Computed values

| formula | space group | system | theory | remark | computed smallest direct gap [eV] |
|---|---|---|---|---|---|
| triclinic C3H5N9 | P-1 | +2% biaxial strain in the (001) plane, other dimensions held | rVV10 | - | 3.256 |
| hexagonal KGeP | P63mc | - | HSE06 | - | 1.550 |
| orthorhombic AlAsO4 (aluminum arsenate) | Cmcm | on the lattice of AlNbO4 | sX-LDA | - | 3.846 |
| RhSbS | Pmn21 | on the lattice of RhAsS | sX-LDA | - | 1.182 |
| monoclinic ordered Cu2GeTe0.5S0.5Se2 | Cm | -3% biaxial strain in the (010) plane, other dimensions held | HSE12 | - | 1.416 |
| trigonal Ti3PtS6Se2 | P3m1 | - | HSE06+D3(BJ) | doubtful | 0.712 |
| ScZnGaO4 | R3m | - | SCAN | - | 2.812 |
| InAlSb2 | P-4m2 | at 2 GPa | PBEsol | - | 0.735 |
| Mo4SSe3Te4 | Cm | +3.6% shear strain between [010] and [100] | rev-vdW-DF2 | - | 0.957 |
| rhombohedral Cs6BiSbSe6 | R3m | on the lattice of Cs6BiSbTe6 | PBEsol | - | 1.765 |
| rhombohedral InAlS3 | R3c | - | GW (G0W0@PBE) | - | 2.700 |
| orthorhombic NaKMg2BiSb | Aem2 | - | GW (G0W0@r²SCAN) | - | 1.320 |
| monoclinic NaGaCr2O8 | C2/m | +2.4% biaxial strain in the (100) plane | LAK | - | 2.626 |
| trigonal HfSnS4 | P-3m1 | on the lattice of HfTiS4 | HISS+SOC | - | 2.510 |
| monoclinic ordered Pb2SnS1.5Se1.5 | Cm | - | evGW@r²SCAN | doubtful | 0.152 |
| triclinic C10H8Br2F2N2Pd | P-1 | - | HSEsol | - | 3.765 |